First-principles data

compound	space group	functional	remark	enthalpy of formation [eV per atom]
Ti3HfCN3	I4mm	SG4	-	-1.64
Cs2Pb2Cl5Br	Amm2	BEEF-vdW	-	-1.68
BaLaAgS3	Cmcm	r2SCAN+SOC	-	-1.96
Ba2AgN	R3m	PET-MAD-S 1.6+D3(BJ) (machine-learned potential)	-	-0.46
LaAuS2	R-3m	GGA-PBEsol	-	-1.29
SiGe	P-6m2	rSCAN	-	0.03
Ti2NbMo3N6	R3	GGA-PBEsol	-	-1.10
K2LuInO4	P2/m	vdW-DF-cx	-	-2.32
Ag2SiS2Te	Imm2	PET-OMat-S (machine-learned potential)	-	-0.27
2H-CuGaO2	-	GGA-PBEsol	-	-1.41
Zn2GaPN4	I-4	GGA-PBEsol	-	-0.56
Pb6ZnSe7	I4/mmm	GGA-PBEsol	-	-0.48
Sr2Ca4TeSe2S3	C2	rev-vdW-DF2	doubtful: it includes the strain energy of another functional's geometry	-2.15
CaY3Pt4Mg2	C2	r2SCAN+SOC	doubtful: it includes the strain energy of another functional's geometry	-1.04
Pt2Mg3In	Pn-3m	r²SCAN	-	-0.67
GaSeCl	P21/m	PBEsol+D3(BJ)	-	-0.83
RbCdBiBr3Cl3	P1	rev-vdW-DF2	doubtful: it includes the strain energy of another functional's geometry	-1.32
WAu6Sn	P4/mmm	r²SCAN	-	0.35
Ge3Si2C3	Fmm2	r²SCAN	-	0.28
Ga6As5N	P31m	GGA-PBEsol	-	-0.28
KAg2SbCl6	R-3	r²SCAN	-	-1.10
Rh3Al5	P4mm	PET-OMat-S (machine-learned potential)	-	-0.51
Na2CaSbH	P4/mmm	SCAN	-	-0.67
Sn2Ge2SSe2Te	Pmm2	r²SCAN	-	-0.21
MgZn4S3Se2	R3m	PET-OMAD-S (machine-learned potential)	-	-0.85
ordered Cs0.5Na0.5C	Pmmn	PET-OMat-S (machine-learned potential)	-	0.18
MoGeSi	Cmmm	PET-OMat-S (machine-learned potential)	-	-0.27
Pb2ScNbO6	P4/mmm	HSE06	-	-2.29
Hf2CSe MAX phase	-	SCAN+rVV10	doubtful: it includes the strain energy of another functional's geometry	-1.31
CdBiS2Br	C2/m	GGA-PBEsol	-	-0.65
AgCuPS4	I-4	AM05	doubtful: it includes the strain energy of another functional's geometry	-0.16
SiNbC2	I41/amd	PET-OMat-S (machine-learned potential)	-	0.28